Zr3C (space group R-3m), dilute Cd solute by r2SCAN meta-GGA -> Cd solution enthalpy -0.81 eV, enthalpy of solution of Cd at saturation -0.42 eV, change in crystal volume on incorporating a single cadmium impurity -1.9 Å3
Ti$_{4}$MoC$_{4}$ (space group No. 87), Cd at infinite dilution by r2SCAN meta-GGA -> Cd solution enthalpy 2.63 eV, enthalpy of solution of Cd at saturation 2.63 eV, change in crystal volume on incorporating a single cadmium impurity 5.5 Å3
La3Ir2 (space group R-3), dilute Cd solute by DFT (PBEsol) -> Cd solution enthalpy -0.43 eV, enthalpy of solution of Cd at saturation -0.10 eV, change in crystal volume on incorporating a single cadmium impurity -1.3 Å3, binding energy of the cadmium–vacancy complex 0.13 eV
Hf$_{2}$CoSi$_{2}$ (space group No. 12), Cd at infinite dilution by r2SCAN meta-GGA -> Cd solution enthalpy 1.63 eV, enthalpy of solution of Cd at saturation 1.63 eV, change in crystal volume on incorporating a single cadmium impurity 8.9 Å3